At the r2SCAN level, Co5Pd (Cmmm) shows a ρ_calc of 9.55 g/cm^3.

At the r2SCAN level, Cd4Be3Si3O12Se (P-43n) shows an average Cd Bader charge of 1.23 e, an average Be Bader charge of 1.77 e, an average Si Bader charge of 3.32 e, an average O Bader charge of -1.62 e and an average Se Bader charge of -0.79 e.

According to r2SCAN, Sr2Mg3Zn (R-3m) has an average interband ε₂ between 800 and 2500 nm of 37.

According to r2SCAN, trigonal K2OsCdH6 (P-3m1) has an electric field gradient Vzz at K of 2.80 ×10²¹ V/m², an electric field gradient asymmetry η at the potassium nucleus of 0.00, a magnitude of the K quadrupole coupling constant of 4.08 MHz, a maximum potassium nuclear quadrupole resonance (NQR) frequency of 2.04 MHz, an electric field gradient Vzz at Cd of -30.9 ×10²¹ V/m² and an electric field gradient asymmetry η at the cadmium nucleus of 0.00.

According to r2SCAN+rVV10 shifted to the HSE06 gap, orthorhombic RbCeAuTe3 (Cmcm) has a na(589 nm) of 3.18, an index of refraction for b-polarized light (589 nm) of 3.01 and a real part of the refractive index for E ∥ c at 589 nm of 2.73.

At the r2SCAN level, orthorhombic La2PdCu3 (Pmm2) shows a lightness (L*) of 73, a redness (a*) of 4, a CIELAB b* of -4 and a chroma in the CIE L*a*b* colour space of 6.

According to r2SCAN, tetragonal La2Ni2Ga (P4/mbm) has a hyperbolic bandwidth of 0.00 eV and an average interband ε₂ between 800 and 2500 nm of 43.

According to r2SCAN+rVV10, AgGe4Te5 (I4/mmm) has an electric field gradient Vzz at Ag of 1.42 ×10²¹ V/m² and an electric field gradient asymmetry η at the silver nucleus of 0.00.

At the r2SCAN level, monoclinic La4RhIrAu2 (P2/m) shows a second-order elastic constant C46 of 10.8 GPa.

According to r2SCAN+U, orthorhombic CsYbCoO3 (Cmcm) has a hole effective mass along [100] of 1.6 mₑ and a hole eff. mass (c direction) of 1.9 mₑ.

At the r2SCAN+U level, Tl2Ra2Ca3Cu4O12 (I4/mmm) shows a n(Tl 6s) per atom summed over filled states of 1.0, a Tl 6s-band center vs. VBM (occupied states) of -6.98 eV, a n(Tl 6p) per atom summed over filled states of 0.7, a Tl 6p-band center vs. VBM (occupied states) of -4.58 eV, a n(Cu 3d) per atom summed over filled states of 9.2 and a Cu 3d-band center vs. VBM (occupied states) of -4.14 eV.

According to r2SCAN, orthorhombic ZnGa (Cmcm) has a real part of the relative permittivity at 633 nm of -42 and a dielectric loss factor ε″ at 633 nm wavelength of 40.

According to r2SCAN, hexagonal Y3Mg3PtSi2 (P-62m) has a n(Y 4d) per atom summed over filled states of 2.2, a barycentre of the filled part of the Y 4d band referenced to the Fermi energy of -2.06 eV, a n(Pt 5d) per atom summed over filled states of 9.2, a barycentre of the filled part of the Pt 5d band referenced to the Fermi energy of -3.29 eV, a n(Si 3p) per atom summed over filled states of 3.6 and a barycentre of the filled part of the Si 3p band referenced to the Fermi energy of -2.20 eV.

At the HSE06 level, AgNiSe3 (C2/m) shows a calculated Eg of 0.20 eV.

At the r2SCAN+rVV10 level, Rb2Mg3S4 (Ibam) shows an avg. Bader vol. (Rb) of 28.2 Å3, an avg. Bader vol. (Mg) of 6.2 Å3 and an avg. Bader vol. (S) of 39.4 Å3.

According to r2SCAN, Ca2Au3Sb (Fmmm) has a density of states at the Fermi level with spin-orbit coupling of 0.36 per eV per atom.